We ran optB86b-vdW on cubic HfPdAgAl(110) surface (space group F-43m) (6.8 Å film) (remark: doubtful: it includes the strain energy of another functional's geometry) and found that its surface energy is 1.67 J/m².
We ran PBEsol on a (10-10)-oriented surface of rhombohedral sodium azide (NaN3) (space group R-3m) (10.5 Å film) and found that its electron affinity is 2.42 eV.
When a (110) slab of Ta8Rh (about 14 Å thick, with Nb for the outermost Ta) is calculated with HSE06, the work function is 4.63 eV.
We ran HSE06 on Sc on the Ga site in B1 gallium(III) nitride (1 in 16) and found that its substitution energy is -3.84 eV.
When trigonal BaOsFeO6 (space group P312) is calculated with CHGNet 0.3.0 (machine-learned potential), the volume is 15.5 Å³ per atom.
When chalcopyrite ZnSiSb2(110) surface (8.5 Å film) is calculated with MS1, the electron affinity is 4.49 eV.
We ran HSE06 on the (010) surface of BaCaC2O6 (space group P21/m) (7.8 Å film) and found that its ionization potential is 6.90 eV.
We ran r2SCAN on tetragonal Sr2Ca3Bi2O2 (space group P-4m2) and found that its transverse speed of sound in a polycrystal is 2.384 km/s and its elastic Debye temperature is 265.2 K.
We ran HSE06 on the (100) surface of SrAuZnSi2 (space group I-4m2) (6.4 Å film) (remark: doubtful: it includes the strain energy of another functional's geometry) and found that its surface energy is 0.99 J/m².
We ran optB86b-vdW on Si on the Cr site in C15 TiCr2 (1 in 16) (remark: doubtful: it includes the strain energy of another functional's geometry) and found that its substitution energy is -1.18 eV.
When orthorhombic Sc3Ru2Co (space group Cmmm) is calculated with PBEsol, the volume is 15.4 Å³ per atom.
We ran HSE06 on tetragonal ordered CsCaP0.5As0.5 (space group P4mm) and found that its energy of formation is -0.92 eV per atom.
We ran PBEsol on Cu substituting for Pb (site 2 of 2) in Pb3O4 (space group Pbam) (1 in 12) and found that its substitution energy is 1.81 eV.
When the (101) surface of Y5Sc4In4 (space group I4/m) (13.2 Å film) is calculated with r2SCAN+D3(BJ), the surface energy is 1.46 J/m².
When monoclinic YClBr2 (space group C2/m) is calculated with rVV10, the energy of formation is -2.29 eV per atom.
We ran HSE06 on Ir on the Rh site in monoclinic Sr2Rh2Ga3 (space group C2/m) (1 in 8) (remark: doubtful: it includes the strain energy of another functional's geometry) and found that its substitution energy is 0.26 eV.